DFT results

rhombohedral barium titanate
functional: r²SCANh
calculated band gap: 3.7 eV
observed: BaTiO3 (tetragonal, P4mm): band gap 3.2 eV (approximate)

Cd3 In1 O5 Rb1 in P2/m
functional: hybrid DFT (HSE06)
calculated band gap: 1.4 eV

Al1 Li2 Mo1 O4 in Cmc2₁
functional: r²SCAN+U
density: 4.62 g/cm³
energy above competing phases: 60 meV/atom

Al1 Er2 Si2 in Immm
functional: DFT (r2SCAN)
remark: 4f moments left out
net magnetic moment: 0.0 μB/atom

Be2 Mg1 N2 in P3̄m1
functional: diffusion Monte Carlo on cohesion (with LDA's fixed nodes)
cohesive energy by diffusion Monte Carlo: 4.78 eV per atom

NaTl2O2Cl3 in Pmmn
functional: hybrid DFT (HSE06)
calculated band gap: 0.8 eV

Ta4RhB4 in C2/m
functional: DFT-PBE
volume: 12 Å³/atom

Mn2B in P4/mmm
functional: DFT (r2SCAN)
net magnetic moment: 2.1 μB/atom

Li1 S2 Sm1 in R3̄m
functional: hybrid DFT (HSE06)
remark: 4f levels left out
calculated band gap: 2.5 eV

Co1 H4 Th1 in P2₁/m
functional: DFT (r2SCAN)
net magnetic moment: 0.0 μB/atom

TlBiHf2O6 in Pmc21
functional: hybrid DFT (HSE06)
calculated least direct gap: 3.59 eV

As1 Ba3 Li3 Sn2 in P6̄m2, spin-restricted
functional: DFT (r2SCAN)
shear modulus: 19 GPa
Young's modulus: 46 GPa